Calculated properties

- monoclinic Pu$_5$Os$_3$ in C2/c, Pu-site La (LaPu) (6-fold site), 1 of 20 replaced: r2SCAN meta-GGA (remark: doubtful) density of states within about 0.4 eV of the Fermi energy 1.610 states/eV per atom, spin polarization around the Fermi energy 64.73 %, net magnetic moment of the simulation cell (spin only) 93.33 μB, maximum site-projected spin moment 5.218 μB
- hexagonal HfAgZn in P$\bar{6}$2m: r2SCAN-L density of states within about 0.4 eV of the Fermi energy 0.589 states/eV per atom
- monoclinic K$_2$CdSbH in P2$_1$/m: HSE06 hybrid DFT calculated smallest direct gap 1.550 eV
- triclinic Ge$_6$SSe$_4$Te in P1, neutral vacancy on the Ge sublattice (VGe) (site 4 of 6), 24-site supercell: DFT-LDA calculated max. energy gap near E$_F$ 0.316 eV, calculated ε(lowest unoccupied) − ε(highest occupied) 0.000 eV
- monoclinic HfNbCoSi$_2$(010) in C2/m, thickness t = 7.6 Å: r2SCAN+rVV10 work function Φ 4.51 eV
- 2H-molybdenum ditelluride in P6$_3$/mmc, Mo-site Mn (MnMo), 1 of 8 replaced: rVV10 net magnetic moment of the simulation cell (spin only) 1 μB, maximum site-projected spin moment 1.972 μB
- TaNbSi2P2 in P4mm: TASK density of states within about 0.4 eV of the Fermi energy 0.191 states/eV per atom
- tetragonal Zr$_2$TiO$_6$(100) in P4$_2$/mnm, thickness t = 7.1 Å: DFT (PBEsol) electron affinity 4.77 eV
- tetragonal LaPtPdGa$_2$(100) in P4/nmm, thickness t = 8.6 Å: HSE12s calculated bandgap 0.00 eV
- tetragonal Pt$_4$Zn$_3$Ga(100) in I4/mmm, thickness t = 10.0 Å: r2SCAN meta-GGA calculated bandgap 0.00 eV
- monoclinic SrAgVTe$_3$(100) in P2$_1$/m, thickness t = 7.6 Å: PBEsol+SOC (remark: doubtful: it includes the strain energy of another functional's geometry) surface energy γ 0.49 J/m2
- monoclinic ordered Ga$_{0.25}$Al$_{0.75}$N in Cc, N-site O (ON) (site 4 of 4), 1 of 16 replaced: DFT (PBEsol) substitutional energy -0.73 eV
- monoclinic ordered Sb$_3$Te$_{0.5}$Se$_{1.5}$ in Pm: PET-MAD-S 1.6 (machine-learned potential) bulk modulus K 44 GPa
- CsZnAgS2 in Cmme: DFT (PBEsol) median of the optical transition energies 5.502 eV
- orthorhombic MgNiO$_3$(100) in Pnma, thickness t = 7.7 Å: HSE06 hybrid DFT calculated smallest direct gap 1.143 eV
- B1 yttrium antimonide(001), thickness t = 18.4 Å: r2SCAN+rVV10 work function Φ 4.19 eV
- beta-NaFeO2-type lithium thioindate(100), thickness t = 13.8 Å: HSE06 hybrid DFT average nearest-neighbour interatomic distance 2.394 Å, geometric slab thickness excluding atomic radii 11.98 Å, minimum atomic pair distance r$_{min}$ 2.295 Å
- tetragonal Pd$_3$CuIn$_2$(110) in P4/mmm, thickness t = 6.9 Å: HSE06 hybrid DFT (remark: doubtful) density of states within about 0.2 eV of the Fermi energy 0.207 states/eV per atom
- orthorhombic TiMo$_2$NbS$_8$ in Imm2, neutral O in an interstitial position (O$_{\mathrm{i}}$), 24-site supercell: GAM density of states within about 0.4 eV of the Fermi energy 0.230 states/eV per atom, spin polarization around the Fermi energy 2.07 %, net magnetic moment of the simulation cell (spin only) 1.072 μB, maximum site-projected spin moment 0.275 μB
- tetragonal Pd$_5$HgAs in P4/mmm, neutral B in an interstitial position (B$_{\mathrm{i}}$), 28-atom supercell, elemental reference states: HSE06 hybrid DFT (remark: doubtful: it includes the strain energy of another functional's geometry) formation energy 0.38 eV
- hexagonal Ni$_2$Cu$_3$Al$_3$ in P$\bar{6}$2m, neutral antisite Al on the Ni sublattice (AlNi), 24-atom supercell, elemental reference states: SevenNet-0 (machine-learned potential) formation energy 1.16 eV
- monoclinic Hf$_6$CuZn$_5$ in C2/m, neutral vacancy on the Zn sublattice (VZn) (site 3 of 3), 24-atom supercell, elemental reference states: r2SCAN+SOC (remark: doubtful: it includes the strain energy of another functional's geometry) formation energy 2.03 eV
- tetragonal BaCu$_2$InS$_4$ in I$\bar{4}$2m, In-site Al (AlIn), 1 of 4 replaced: rev-vdW-DF2 (remark: doubtful: it includes the strain energy of another functional's geometry) substitutional energy -1.53 eV
- tetragonal LaUAs$_2$ in P4/mmm: r2SCAN meta-GGA volume 27.6 Å³/atom